Calculated properties

We ran PBEsol on the (100) facet of tetragonal Zr2Ag3 in P4/nmm, tetragonal (5.2 Å thick layer) and found that its electron work function is 3.90 eV.

We ran optB86b-vdW on the (11-20) facet of trigonal RuRh2 in P-3m1, trigonal (4.0 Å thick layer) and found that its electron work function is 4.68 eV.

When the (10-10) facet of trigonal Ni3Cu5In4 in P-3m1, trigonal (3.7 Å thick layer) is calculated with r²SCAN+rVV10, the electron work function is 4.34 eV.

When the (100) facet of tetragonal trititanium aluminide (Ti3Al) in I4/mmm, tetragonal (7.9 Å thick layer) is calculated with PBEsol, the electron work function is 4.06 eV.

When a thin (10-10)-oriented layer of Ba7Sr4Ca (approximately 12 Å thick, indexed in the ordered unit cell, with Rb on the outermost Ba sites) is calculated with HSE06, the electron work function is 2.21 eV.

When the (100) facet of tetragonal YGeS in I4/mmm, tetragonal (3.7 Å thick layer) is calculated with vdW-DF3-opt2, the electron work function is 4.64 eV.

We ran MS1 on the (10-10) facet of hexagonal HfRhAs in P-62m, hexagonal (22.9 Å thick layer) and found that its electron work function is 3.67 eV.

We ran HSE06 on the (100) facet of tetragonal SrIrSi in P4/nmm, tetragonal (8.2 Å thick layer) and found that its electron work function is 3.30 eV.

When the (0001) facet of rhombohedral Co3Zn2Ge2 in R-3m, rhombohedral (19.3 Å thick layer) is calculated with TASK, the electron work function is 3.83 eV.

We ran TASK on the (001) surface of HgCd2 in I4/mmm (17.3 Å film) and found that its electron work function is 3.43 eV.

We ran r2SCAN on a thin (0001)-oriented layer of Ag4Cu (around 11 Å thick, {111} surface in the parent cubic setting, substitutional Li on the outermost Ag sites) and found that its electron work function is 3.70 eV.

We ran r2SCAN on the (100) surface of ScCoBN in P4/nmm (8.2 Å film) and found that its electron work function is 3.98 eV.

When the (001) facet of orthorhombic SrMg2Ag in Cmcm, orthorhombic (12.6 Å thick layer) is calculated with r2SCAN, the electron work function is 3.30 eV.

When the (110) facet of tetragonal Ta8Co in I4/mmm, tetragonal (20.3 Å thick layer) is calculated with r2SCAN, the electron work function is 4.86 eV.

We ran HSE06 on a (110) film of CoPt2Cu (about 8 Å thick, with Al for the outermost Co) (remark: doubtful) and found that its electron work function is 4.93 eV.

We ran optB88-vdW on the (11-20) facet of trigonal TiVN in P3m1, trigonal (4.3 Å thick layer) and found that its electron work function is 3.08 eV.